DFT results

| Crystal | Space group | Functional | Atomic volume [Å3/atom] |
|---|---|---|---|
| ordered In₀.₅Ga₀.₂₅Al₀.₂₅Sb₀.₂₅As₀.₇₅ | Pmm2, no. 25 | PET-OMat-S (machine-learned potential) | 28.0 |
| ordered W₀.₅Mo₀.₅ | C2/m, no. 12 | EAM (force field) | 15.8 |